crystal; space group; case; theory; remark; shortest Nb–Al bond length at peak stress among bonds present in the unstrained crystal [angstrom]; largest separation of initially neighbouring niobium and aluminum atoms at the highest stress reached [angstrom]; shortest Al–Al bond length at peak stress among bonds present in the unstrained crystal [angstrom]; length of the longest original Al–Al bond at the stress maximum [angstrom]
NbAl3 (niobium trialuminide); I4/mmm, #139; D022 lattice held at a constant hydrostatic pressure of 4 GPa and strained in tension along [001], other stresses relaxed, stress and strain counted from the state at pressure; r²SCAN; past the first instability in r2SCAN; 2.64; 3.24; 2.64; 3.24